First-principles data

Calculations on Sm3Si2O6Cl5 (space group C2/m) with r²SCAN (remark: 4f levels left out) yield a calculated hydrostatic deformation potential of the lowest direct gap (dE/d ln V) of -2.14 eV and a bulk modulus (K) of 50.0 GPa.
With r²SCAN, we obtain for RhVO4 (space group I41md) a dE_g/dP of -5.9 meV/GPa, a calculated V(dE_g/dV) of 1.43 eV, a calculated hydrostatic deformation potential of the lowest direct gap (dE/d ln V) of 1.62 eV and a bulk modulus (K) of 241 GPa.
Calculations on PdCuAu6 (space group P4/mmm) with r²SCAN yield a reflectance (λ = 450 nm) of 51 %, a reflectance (λ = 550 nm) of 56 %, a reflectance (λ = 633 nm) of 63 % and a reflectance (λ = 650 nm) of 65 %.
Calculations on PdTeIBr (space group P-1) with r²SCAN+rVV10 yield a m*_DOS,h of 1.8 m_e, a VB effective density of states at 300 K of 6.2e+19 cm⁻³ and an energy separation ΔE to the next valence band of 0.14 eV.
With r²SCAN+rVV10, we obtain for BaSrNiZn (space group R3m) a (ρλ)_max (worst transport axis) of 33.2 ×10⁻¹⁶ Ω m².
With HSE06, we obtain for C18H15BrO3 (space group P21) a calculated minimum direct energy gap of 3.76 eV and a calculated E_gap with SO coupling of 3.75 eV.
Calculations on La6Bi2Sb3Te (space group C2/m) with r²SCAN+rVV10 yield an elastic stiffness constant C46 of -9.3 GPa.
Calculations on K3La3PtO8 (space group R-3m) with r²SCAN yield an E_coh with spin-orbit coupling of 5.20 eV atom⁻¹.